When tetragonal YIn(AsO4)2 [I-4m2] (compare: mixture) is calculated with LDA against the same mixture relaxed again, the E(compound) − E(competing-phase mixture) in DFT-LDA is 52 meV per atom. When hexagonal Ta5Al3C [P6_3/mcm] (compare: mixture) is calculated with LDA against the same mixture relaxed again, the E(compound) − E(competing-phase mixture) in DFT-LDA is 40 meV per atom. We ran LDA against the same mixture relaxed again on Ti2ZnN [Cmcm] (compare: mixture) and found that its E(compound) − E(competing-phase mixture) in DFT-LDA is -14 meV per atom. When Sc2Ni2In [P4/mbm] (compare: mixture) is calculated with LDA against the same mixture relaxed again, the E(compound) − E(competing-phase mixture) in DFT-LDA is 9 meV per atom. We ran LDA against the same mixture relaxed again on orthorhombic Mo2BC [Cmcm] (compare: mixture) and found that its E(compound) − E(competing-phase mixture) in DFT-LDA is 51 meV per atom. We ran LDA against the same mixture relaxed again on tetragonal HfGeO4 [I4_1/a] (compare: mixture) and found that its E(compound) − E(competing-phase mixture) in DFT-LDA is -14 meV per atom. When orthorhombic Ni3Si2 [Cmcm] (compare: mixture) is calculated with LDA against the same mixture relaxed again, the E(compound) − E(competing-phase mixture) in DFT-LDA is 4 meV per atom. When tetragonal ordered Mg0.6Hg0.4Se [I-4m2] (compare: mixture) is calculated with LDA against the same mixture relaxed again, the E(compound) − E(competing-phase mixture) in DFT-LDA is 37 meV per atom. When orthorhombic Y4AsTe3 [Cmmm] (compare: mixture) is calculated with LDA against the same mixture relaxed again, the E(compound) − E(competing-phase mixture) in DFT-LDA is 21 meV per atom. When orthorhombic TiNb12Sn3 [Pmmm] (compare: mixture) is calculated with LDA against the same mixture relaxed again, the E(compound) − E(competing-phase mixture) in DFT-LDA is 2 meV per atom. When orthorhombic Gd3AlO6 [Cmc2_1] (compare: mixture) is calculated with LDA against the same mixture relaxed again, the E(compound) − E(competing-phase mixture) in DFT-LDA is 31 meV per atom. We ran LDA against the same mixture relaxed again on tetragonal FeCuAl [P4/nmm] (compare: mixture) and found that its E(compound) − E(competing-phase mixture) in DFT-LDA is 5 meV per atom.